First-principles data

r2SCAN meta-GGA predicts that CsZn4(BO3)3 (space group P2/c) (at 300 K) has a lattice thermal conductivity of 1.8 W/(m K), an isotopically pure lattice thermal conductivity of 1.8 W/(m K), a lattice thermal conductivity in 100 nm grains of 1.4 W/(m K), a lattice thermal diffusivity of 0.82 mm²/s, an isochoric heat capacity of 2.14 MJ/(m³ K) and a heat capacity weighted anharmonic linewidth percent of frequency of 3.1. r2SCAN+rVV10 predicts that HfP$_{2}$Se$_{6}$ (space group R3) (T/K = 300) has a lattice thermal conductivity (a) of 3.4 W/(m K), a lattice thermal conductivity (b) of 3.4 W/(m K) and a lattice thermal conductivity (c) of 0.91 W/(m K).